Calculated properties

- Sr2Cu2MgO2Se2 [I4/mmm, No. 139]: PBEsol (remark: doubtful) low-frequency dielectric constant 16.3
- LiRbHgTe [F-43m, No. 216]: PBEsol low-frequency dielectric constant 40.8
- ScSbO4 [Cmmm, No. 65]: PBEsol low-frequency dielectric constant 14.5
- NaLa2TaS6 [R3, No. 146]: PBEsol low-frequency dielectric constant 22.2